Simulation summary

Within r2SCAN+rVV10, amorphous Zr₀.₃₇La₀.₃₁Al₀.₂₅Si₀.₀₇O₁.₇₂ (remark: a learned potential made the glass) is found to have a high-frequency dielectric constant ε∞ of 3.94 and a static dielectric constant of 18.6.